First-principles data

Calculations on a (100)-cut slab of ThAgPO (roughly 8 angstroms thick, using the ordered phase's crystallographic axes, outermost thorium atoms replaced by zirconium) with GGA-PBEsol yield an ionization energy of 3.9 eV.